First-principles data

An In atom (neighbours O at 2.02, 2.15, 2.18, 2.18, 2.24 and 2.25 Å; nearest metal In at 3.13 Å; 5.2 Å from the defect) at an O vacancy holding one H (charge 0; as H on metal; the missing O was bonded to 3 Ga; nearest metals Ga at 1.8 Å, In at 2.0 Å, Ga at 2.7 Å, Ga at 3.3 Å and Ga at 3.4 Å) in amorphous In-Ga oxide (In:Ga = 1:1) was studied in LAK on r2SCAN geometries (remark: a learned potential made the glass; this form is never the stable one in HSE06), where its spin-up minus spin-down s-electron count in the atomic PAW sphere equals 0.002 electrons, its p-orbital spin population in the atom's PAW sphere equals 0.002 electrons and its d-projected spin population within the atomic PAW sphere equals 0.001 electrons. The band of the O-H stretch of weakly hydrogen-bonded OH bonded to Si (2 modes per cell) at the reacting site before the step O-H* + SiMe3Cl → O-SiMe2Cl* + CH4 on (101) surface of α-cristobalite SiO$_{2}$ with 4.9 Q³ silanols/nm² (supercell cross-section 1.6 nm²) was studied in rev-vdW-DF2 (remark: such values missed their lab check in r2SCAN+rVV10), where its intensity-weighted band centre (harmonic) equals 3539 cm-1. Within r2SCAN+rVV10, one In atom on free-standing pristine monolayer 1T-SnS2 (where it lands) is found to have a Bader charge on the In atom of 0.69 e and a closest In–S distance of 2.90 angstrom. the reaction RhCl(CO)* → Rh(CO)* + Cl* on Al/Rh-terminated RhAl(110) was studied in rev-vdW-DF2, where its rhodium-chlorine distance in the activated complex (bond being broken) equals 2.99 angstrom, its modulus of the imaginary harmonic frequency of the transition structure on a rigid slab equals 79 cm-1, its Bader charge on the adsorbate in the transition state (net) equals -1.54 e and its ZPVE correction to the forward barrier height equals -0.02 eV. Zn at the Σ7 (21-30)[0001] symmetric tilt grain boundary in hcp Ru (substituting for Ru, 3.28 solute atoms per nm²) was studied in r2SCAN + Landauer transport (remark: this method missed its lab check on pure metals' clean boundaries; may not be converged), where its RA_doped − RA_clean equals 0.219 fΩ m², its specific resistance equals 0.795 fΩ m², its 1 − T̄ (T̄ = mean electron transmission probability) equals 53.8 % and its specific Landauer conductance (per unit area) equals 0.6766 ×10¹⁵ S/m². gaseous Si(SiH3)Cl2 (name: dichloro(silyl)silicon) was studied in ωB97M-V without VV10//ωB97X-D3(BJ) (remark: not checked against measurements), where its mean static electronic polarizability volume α′ equals 13.3 Å³. Within DD-PBE0 on HSE06 geometries, a tin atom occupying a gallium lattice site complexed with a zinc vacancy (Sn$_{\mathrm{Ga}}$–V$_{\mathrm{Zn}}$) in InGaZnO$_{4}$ (space group P2/m, No. 10) (Ga and Zn ordered in rows, charge 0, spin 1/2, about C1 symmetry, nucleus: In with 6 O at 2.13 to 2.22 Å, 2.22 Å from the atom with the most spin, the lower in isotropic coupling's size of 2 such) (remark: this charge is never the stable one) is found to have an indium-115 quadrupole coupling constant eQV_zz/h of 189 MHz and a spin density integrated over the atom's Voronoi cell of -0.006 electrons. Within r2SCAN+rVV10, Al$_{0.75}$Sc$_{0.25}$N, layered hexagonal, buckling suppressed by constraint, La dopant on 8.33% of cation sites (epitaxially strained to the (0001) plane of the wurtzite phase at +3% biaxial strain, single Al$_{32}$Sc$_{12}$La$_{4}$N$_{48}$ SQS) is found to have a N effective coordination number of 3.7 and a d$_{mean}$(N), bond length of 1.963 angstrom. A manganese atom occupying a gallium lattice site (Mn$_{\mathrm{Ga}}$) in zinc blende GaAs (space group F$\bar{4}$3m, No. 216) (lowest formation energy configuration for each q) was studied in HSE, where its ΔE$_{f}$ (q = 0) at a hydrostatic volume change ΔV/V$_{0}$ = -1.5% equals 28 meV, its ΔE$_{f}$ (q = 0) at a hydrostatic volume change ΔV/V$_{0}$ = +1.5% equals -29 meV, its change in defect formation energy at -2% biaxial strain in the (001) plane, most favorable orientation, charge state 0 equals -42 meV, its change in defect formation energy at +2% biaxial strain in the (001) plane, most favorable orientation, charge state 0 equals -147 meV, its formation energy at -1% strain under [110] uniaxial stress relative to the unstrained crystal, charge state 0, energetically most favourable orientation equals -42 meV and its formation energy at +1% strain under [110] uniaxial stress relative to the unstrained crystal, charge state 0, energetically most favourable orientation equals -34 meV. Within HSE06 on r2SCAN geometries, an O atom (bonded to 2 In and 1 Ga; 3.00 Å from the defect) at interstitial H (charge -1; as a hydroxyl; nearest metals In at 2.4 Å, In at 2.7 Å, In at 2.7 Å, In at 2.8 Å and In at 3.0 Å) in a-InGaO (In:Ga = 1:2) (remark: such values missed their lab check; a learned potential made the glass; it may ionize in a larger cell; metals trap two of the electrons, and in HSE06 such forms are almost never as stable as charge +1; includes a lasting rearrangement of the glass) is found to have a C_Q (e²qQ/h) of ¹⁷O of 5.23 MHz. Within HSE06+rVV10 on r2SCAN+rVV10 geometries, single Hf atom on suspended 1H-MoS$_{2}$ monolayer with a 21.8° 5-7 tilt grain boundary having S-S bonds (remark: the same calculation in r2SCAN+rVV10 missed its lab check) is found to have a binding energy at the most stable site, relative to the free atom (positive = bound) of 9.00 eV and a ΔE$_{min}$ (ref. adatom on pristine sheet) of -6.37 eV. Within DD-PBE0 on HSE06 geometries, an iron atom occupying a silicon lattice site (Fe$_{\mathrm{Si}}$) in β-Si$_{3}$N$_{4}$ (charge -1, spin 5/2, about Cs symmetry, nucleus: Si with 4 N at 1.68 to 1.75 Å, 3.05 Å from the atom with the most spin, mean of 2 alike) (remark: the isotropic part lacks core polarization) is found to have a ²⁹Si isotropic hyperfine coupling constant of -3.11 MHz and an axial component b of the ²⁹Si hyperfine tensor (A∥ = a + 2b) of -0.58 MHz.